| Compound | Case | Theory | Remark | ¹⁷O QCC (C_Q) [MHz] | Quadrupole asymmetry parameter η |
|---|---|---|---|---|---|
| InGaZnO4 quenched into the amorphous state at 270 K ps⁻¹ | O atom (bonded to 2 In and 1 Zn; 2.92 Å from the defect) at interstitial H (charge +1; as a hydroxyl; nearest metals In at 2.7 Å, Zn at 2.8 Å, In at 2.8 Å, In at 3.1 Å and In at 3.1 Å) | DFT-r2SCAN | such values missed their lab check; a learned potential made the glass; includes a lasting rearrangement of the glass | -5.09 | 0.67 |